Computed values

Cu1 Ga3 Ti2 [Fmmm, No. 69] was studied in DFT (r2SCAN), where its imaginary part of the interband dielectric function at 3 eV equals 14 and its imaginary part of the interband dielectric function at 5 eV equals 19.
C3 Hf1 Nb2 [Immm, No. 71] was studied in DFT (r2SCAN), where its unscreened Drude plasma frequency ħω_p equals 6.11 eV, its minimum Drude plasma frequency over polarization directions equals 5.37 eV, its energy of the lowest plasmon mode equals 11.02 eV, its −ε_1/ε_2 at 633 nm equals 0.05, its solar absorptance of an opaque sample equals 44 % and its luminous transmittance T_lum for a 10 nm thin film equals 50 %.